Simulation summary

Compound & Space group & Case & Theory & Remark & Result \\
\hline
Nb$_{3}$N & Pnma, orthorhombic & - & PBEsol & - & near-Fermi-level density of states (DOS, window half-width ≈ 0.4 eV) 0.531 states/eV per atom \\
HfZr3NbN5 & R3m & neutral B interstitial, 30-atom cell & PBEsol & - & near-Fermi-level density of states (DOS, window half-width ≈ 0.4 eV) 0.308 states/eV per atom \\
AgCu$_{2}$O$_{4}$ & C2/c, monoclinic & - & N12 & - & near-Fermi-level density of states (DOS, window half-width ≈ 0.4 eV) 0.427 states/eV per atom \\
B2 CoGa & Pm$\bar{3}$m, cubic & Ta-on-Ga substitution, 1 in every 16 substituted & r2SCAN & - & near-Fermi-level density of states (DOS, window half-width ≈ 0.4 eV) 0.477 states/eV per atom; degree of spin polarisation around E$_{F}$ 13.55 %; M$_{tot}$ per cell 7.995 Bohr magnetons; largest on-site spin moment 0.720 Bohr magnetons \\
Sr3MgN & R-3m & P substituting for N, 1 in 7 & HSE06 & - & near-Fermi-level density of states (DOS, window half-width ≈ 0.4 eV) 0.615 states/eV per atom \\
PtAgCuAl$_{3}$ & Pmm2, orthorhombic & Zn-on-Cu substitution, 1 in every 4 substituted & r2SCAN & - & near-Fermi-level density of states (DOS, window half-width ≈ 0.4 eV) 0.380 states/eV per atom \\
NiAl$_{2}$O$_{4}$ & I4$_{1}$/amd, tetragonal & - & LDA & - & near-Fermi-level density of states (DOS, window half-width ≈ 0.4 eV) 0.453 states/eV per atom; degree of spin polarisation around E$_{F}$ -99.67 %; largest on-site spin moment 1.567 Bohr magnetons \\
Y$_{2}$Ga$_{2}$Se & R$\bar{3}$m, rhombohedral & - & PBEsol & - & near-Fermi-level density of states (DOS, window half-width ≈ 0.4 eV) 0.243 states/eV per atom \\
LaZrNi8B2 & P6/mmm & - & HSE06 & - & near-Fermi-level density of states (DOS, window half-width ≈ 0.4 eV) 0.391 states/eV per atom \\
Sc4Pt2Zn & R-3m & Zr substituting for Sc (11-fold site), 1 in 16 & AM05 & - & near-Fermi-level density of states (DOS, window half-width ≈ 0.4 eV) 0.777 states/eV per atom \\
B2 NiAl & Pm$\bar{3}$m, cubic & Re-on-Ni substitution, 1 in every 16 substituted & vdW-DF & - & near-Fermi-level density of states (DOS, window half-width ≈ 0.4 eV) 0.461 states/eV per atom \\
WMo4Rh5 & P4/mmm & - & r²SCAN+rVV10 & - & near-Fermi-level density of states (DOS, window half-width ≈ 0.4 eV) 0.581 states/eV per atom \\
Zr2InS4 & P2/m & - & MS1 & - & near-Fermi-level density of states (DOS, window half-width ≈ 0.4 eV) 0.340 states/eV per atom \\
Zr$_{8}$Rh & I4/mmm, tetragonal & - & PBEsol & - & near-Fermi-level density of states (DOS, window half-width ≈ 0.4 eV) 1.380 states/eV per atom \\
W$_{2}$TiVO$_{8}$ & Pmm2, orthorhombic & neutral O vacancy (next to 1 V and 2 W), cell size N$_{atoms}$ = 24 & PBEsol & doubtful: the cell isn't fully relaxed & near-Fermi-level density of states (DOS, window half-width ≈ 0.4 eV) 0.543 states/eV per atom; degree of spin polarisation around E$_{F}$ 15.17 %; M$_{tot}$ per cell 3.613 Bohr magnetons; largest on-site spin moment 0.988 Bohr magnetons \\
TiHf$_{5}$NbC$_{7}$ & Cm, monoclinic & N-on-C substitution (site 2 of 7), 1 in every 21 substituted & LDA & - & near-Fermi-level density of states (DOS, window half-width ≈ 0.4 eV) 0.210 states/eV per atom \\